MoAl4 (Cm): calculated and measured properties

### Density
| source | value | notes |
|---|---|---|
| experiment | 4.287 g/cm³ | X-ray |
| r2SCAN | 4.28 g/cm³ | calculated |
| PBEsol | 4.28 g/cm³ | calculated |
| r2SCAN+rVV10 | 4.3 g/cm³ | calculated |